Cd4S2TeSe [I-4] | revTPSS | directional harmonic mean hole mass ⟨1/mh*⟩⁻¹: 0.248 m0
Ba2GaSnP (barium gallium tin phosphide) [P-1], neutral Ba vacancy (3-fold site), 30-atom simulation cell | DFT-r2SCAN (remark: doubtful: the moment doesn't fit the electron count, so bands are partly filled on this k-mesh) | total magnetization of the cell: 1.005 μB | largest single-site spin moment (m_max): 0.180 μB
Ag-Cu compound Ag7Cu3 [R-3m], neutral Cu vacancy (6-fold site), 40-atom simulation cell | DFT-r2SCAN | average outward displacement of the defect's nearest neighbors: -0.176 Å | max. displacement of host atoms: 0.179 Å
ScZrN [P3m1], O substituting for N, 1 in 9 | DFT-HSE06 | energy of substitution: -1.8 eV